Computed values

Li8HfO6 (R-3), on the lattice of Li8CeO6
functional: PBEsol
average nearest-neighbour interatomic distance: 1.992 Å
average nearest-neighbor distance at the 6-coordinate Hf site: 2.126 Å

gallium sulfide GaS, 2D sheet, on the lattice of GaSe
functional: PBE
average nearest-neighbour interatomic distance: 2.417 Å
thickness t measured between outermost atomic centres: 4.475 Å
average nearest-neighbor distance at the 3-coordinate S site: 2.417 Å

In$_4$Cl$_3$Br (P4/mmm, tetragonal), on the lattice of Ag4Cl3Br
functional: PBEsol
average nearest-neighbour interatomic distance: 2.909 Å
d$_{avg}$ (In site to first-shell neighbours): 3.050 Å

HgAsNI$_2$ (Amm2, orthorhombic), on the lattice of HgPNI2
functional: rev-vdW-DF2
average nearest-neighbour interatomic distance: 2.303 Å
d$_{avg}$ (As site to first-shell neighbours): 1.650 Å

yttrium indium gallium oxide Y$_2$InGaO$_6$ (P$\bar{6}$m2, hexagonal), +1.2% shear strain between [11-20] and [0001]
functional: PBE
average nearest-neighbour interatomic distance: 2.083 Å
d$_{min}$(O–first shell): 1.882 Å
longest center-to-vertex distance in the O coordination polyhedron: 2.326 Å

2H-SiC (P6$_3$mc, hexagonal), +2% biaxial strain in the (0001) plane, other dimensions held
functional: PBEsol
average nearest-neighbour interatomic distance: 1.908 Å
d$_{min}$(Si–first shell): 1.908 Å
longest center-to-vertex distance in the Si coordination polyhedron: 1.915 Å

barium manganese rhenium antimonide Ba$_2$MnReSb$_4$ (I$\bar{4}$m2, tetragonal), +1.5% uniaxial strain along [110], other dimensions held
functional: PBE
average nearest-neighbour interatomic distance: 3.005 Å
d$_{min}$(Re–first shell): 2.696 Å
longest center-to-vertex distance in the Re coordination polyhedron: 2.696 Å

molybdenum oxide Mo$_4$O$_5$ (I4/m, tetragonal), on the lattice of Ti4O5
functional: PBE
average nearest-neighbour interatomic distance: 2.096 Å
average nearest-neighbor distance at the 6-coordinate Mo site: 2.165 Å